Computed values

Formula	Space group	Case	Theory	Remark	Result
monoclinic ZrO₂	-	La–Ca complex (La_Zr–Ca_Zr)	DFT-HSE06	the host may rearrange around Ca_Zr–La_Zr(+2)	metastable (+1/+2) defect level above the top of the valence band 0.38 eV; metastable (+1/+2) defect level below the bottom of the conduction band 4.83 eV
Mn₀.₁₂₅In₀.₈₇₅N	P6₃mc	random substitutional alloy	DFT-r2SCAN	-	average sphere-integrated spin moment magnitude per Mn atom 3.14 Bohr magnetons
Fe5O7	Cm	-	r2SCAN+U	-	volume 10 Å^3/atom
BiGaIr2S6	P21/m	Ir on Ga's site	r2SCAN with HSE06 band edges	further charges may be stable	300 K emission peak width (FWHM) for capture of a VBM hole by the -2 charge state 0.29 eV
Ag₃InCl₈	C2/m	-	r2SCAN+rVV10	-	energy per unit area required to peel a layer from the bulk 13.4 meV/Å^2; layer exfoliation energy (ΔE_exf) 57 meV per atom; single-layer electronic density of states at the Fermi energy 0.55 per eV per atom; monolayer WF 6.95 eV; monolayer total magnetic moment 0.80 μB per formula unit
(110) CaMgNi₄ surface	F-43m	terminated by a half layer of Ni, with CaMgNi₂ beneath	DFT-r2SCAN	-	workfunction 3.5 eV
(0001) CaCd₂P₂ surface	P-3m1	Cd-terminated, with P beneath, from the bulk band edges	DFT-r2SCAN	-	electron affinity χ 2.8 eV
Sb4Se3S3	P21/m	(001) surface, ending in Se over Sb and S, from the bulk band edges	DFT-HSE06	-	E_vac − E_VBM 5.6 eV